Computed values

- β-Nb2C: DFT (r2SCAN) enthalpy of formation -0.61 eV atom⁻¹ [experiment: Nb2C (phase not stated): formation enthalpy -190 kJ/mol, or -0.65641 eV/atom (298 K)]
- NbRuCo2 (P4/mmm), applied [001]–[110] shear of +4.5%: DFT (PBEsol) (remark: without LO-TO splitting) highest Γ-point phonon frequency 256 cm^-1
- Rb2ZrCl2Br4 (C2/m), ε_[010] = -1%, uniaxial: TASK calculated E_g^dir 3.889 eV
- Zr2MoAu (Fm-3m): DFT (r2SCAN) length of lattice vector a 6.731 Å, theoretical density 10.35 g/cm^3, average nearest-neighbor distance 2.915 Å
- chalcopyrite CuGaTe2: hybrid DFT (HSE06) calculated band gap 1.32 eV [experiment: band gap 1.23 eV (chalcopyrite)]
- Ta7Mo (Cmmm), (010)-plane biaxial strain: -1.6%: rev-vdW-DF2 DOS near E_F (about ±0.2 eV) 1.186 states/eV per atom
- SbInF6 (R-3): DFT (r2SCAN) lowest zone-centre optic mode frequency (negative when imaginary) 86.50 cm^-1
- AgZnCl3 (Cmc2_1): HSE06+D3(BJ) conduction-band effective mass 0.36 m_e
- ZrVC (Cmmm): hybrid DFT (HSE06) (remark: doubtful: it includes the strain energy of another functional's geometry) enthalpy of formation -0.61 eV atom⁻¹
- Mg5OSe4 (I-4m2): DFT (PBEsol) elastic stiffness coefficient c13 41.00 GPa, elastic stiffness coefficient c33 71.18 GPa, elastic stiffness coefficient c44 18.19 GPa, Voigt-Reuss-Hill Poisson ratio ν_VRH 0.330, polycrystalline longitudinal sound velocity 4.986 km/s, polycrystalline transverse sound velocity 2.510 km/s
- BaSr2NiO4 (C2/c), at p = 5 GPa: hybrid DFT (HSE06) longest Sr bond length in the first coordination shell 2.700 Å, volume change -5.265 %
- ordered AlAs0.8Sb0.2 (R3m): HISS+SOC calculated band gap 1.18 eV